compound & case & theory & remark & result \\
\hline
P on Ta's site in amorphous Ir45Ta55 & mean over sites & r²SCAN & not checked against measurements; a learned potential made the glass; only 2 sites gave a value & substitutional formation energy referenced to bulk P and bulk Ta -0.50 eV \\
Ir_Ti in C49-TiSi₂(021) (Si termination, site depth 4.2 Å) & a < c < b setting & r2SCAN+rVV10 on rescaled rev-vdW-DF2 geometries & the same calculation in rev-vdW-DF2 missed its lab check on pure metals; the real surface would probably be partly covered by its own adatoms & substitution energy E_sub (Ir on the Ti site, elemental solid reference states) 2.30 eV; segregation energy relative to the equivalent site 4.5 Å below the surface (negative if this site is favored) -0.03 eV \\
substitutional K on the Ru site in amorphous Ru₇₀Ta₃₀ & averaged over the different sites & PBEsol on r2SCAN geometries & not checked against measurements; a learned potential made the glass & substitutional formation energy referenced to bulk K and bulk Ru 5.31 eV \\
substitutional H at the Si site 3.4 Å below the Si/Ti-terminated TiSi(210) surface & axes b < c < a, H sits at the side of the vacancy, whose formation is included & RPBE on rescaled rev-vdW-DF2 geometries & the same calculation in rev-vdW-DF2 missed its lab check on pure metals & defect formation energy of substitutional H at Si site, referenced to gaseous ½ H₂ and elemental solid Si 1.84 eV; segregation energy relative to the equivalent site 5.0 Å below the surface (negative if this site is favored) -0.03 eV \\
V on W's site in amorphous W50Si20N30 & mean over sites & PBEsol on r2SCAN geometries & not checked against measurements; a learned potential made the glass & substitutional formation energy referenced to bulk V and bulk W -1.05 eV \\
substitutional Ge on the Ta site in amorphous TaB₂ & averaged over the different sites & RPBE on r2SCAN geometries & not checked against measurements; a learned potential made the glass & substitutional formation energy referenced to bulk Ge and bulk Ta 3.64 eV \\
Na on Nb's site in amorphous NbN & mean over sites & RPBE on r2SCAN geometries & not checked against measurements; a learned potential made the glass & substitutional formation energy referenced to bulk Na and bulk Nb 1.54 eV \\
Sc in place of one Si atom 4.1 Å below the Si-terminated NbSi2(10-12) surface & - & r2SCAN+rVV10 on rescaled rev-vdW-DF2 geometries & the same calculation in rev-vdW-DF2 missed its lab check on pure metals & substitution energy E_sub (Sc on the Si site, elemental solid reference states) 1.31 eV \\
substitutional Zn atom in the top layer of Ti(0001) & - & r2SCAN+rVV10 on rescaled rev-vdW-DF2 geometries & the same calculation in rev-vdW-DF2 missed its lab check on pure metals; magnetic, but relaxed without spin & substitution energy E_sub (Zn on the Ti site, elemental solid reference states) -0.94 eV; segregation energy relative to the equivalent site 4.5 Å below the surface (negative if this site is favored) -0.54 eV \\
substitutional Re on the W site in amorphous W₅₀Si₂₀N₃₀ & averaged over the different sites & RPBE on r2SCAN geometries & not checked against measurements; a learned potential made the glass & substitutional formation energy referenced to bulk Re and bulk W 0.38 eV \\
substitutional Y on the Ru site in amorphous Ru₈₀P₂₀ & averaged over the different sites & r²SCAN & not checked against measurements; a learned potential made the glass & substitutional formation energy referenced to bulk Y and bulk Ru -0.65 eV \\
Sc substituting for one Al atom in the outermost atomic layer of Al-terminated RuAl(100) & - & r2SCAN+rVV10 on rescaled rev-vdW-DF2 geometries & the same calculation in rev-vdW-DF2 missed its lab check on pure metals & substitution energy E_sub (Sc on the Al site, elemental solid reference states) -0.45 eV; segregation energy relative to the equivalent site 5.8 Å below the surface (negative if this site is favored) -0.81 eV \\
Rh in place of one Al atom 1.1 Å below the Al-terminated Al3Ti(110) surface & - & RPBE on rescaled rev-vdW-DF2 geometries & the same calculation in rev-vdW-DF2 missed its lab check on pure metals & substitution energy E_sub (Rh on the Al site, elemental solid reference states) -0.40 eV; segregation energy relative to the equivalent site 4.0 Å below the surface (negative if this site is favored) -0.71 eV \\
Pd in place of one Mo atom 1.5 Å below the Si-terminated Mo3Si(110) surface & Pd relaxes off the site & BEEF-vdW on rescaled rev-vdW-DF2 geometries & the same calculation in rev-vdW-DF2 missed its lab check on pure metals & substitution energy E_sub (Pd on the Mo site, elemental solid reference states) 0.72 eV; segregation energy relative to the equivalent site 4.1 Å below the surface (negative if this site is favored) -0.62 eV \\
Bi on W's site in amorphous W4N & mean over sites & RPBE on r2SCAN geometries & not checked against measurements; a learned potential made the glass & substitutional formation energy referenced to bulk Bi and bulk W 2.74 eV \\
Ag substituted for one Si atom in the top plane of the Si-terminated hexagonal MoSi₂(101̄1) surface & - & rev-vdW-DF2 & this method missed its lab check on pure metals & substitution energy E_sub (Ag on the Si site, elemental solid reference states) 1.06 eV; segregation energy relative to the equivalent site 4.5 Å below the surface (negative if this site is favored) -1.36 eV \\
substitutional Li on the Zr site in amorphous Ni₅₀Zr₅₀ & averaged over the different sites & r²SCAN & not checked against measurements; a learned potential made the glass; only 2 sites gave a value & substitutional formation energy referenced to bulk Li and bulk Zr 0.77 eV \\
substitutional In on the W site in amorphous WSi₂ & averaged over the different sites & RPBE on r2SCAN geometries & not checked against measurements; a learned potential made the glass & substitutional formation energy referenced to bulk In and bulk W 2.42 eV \\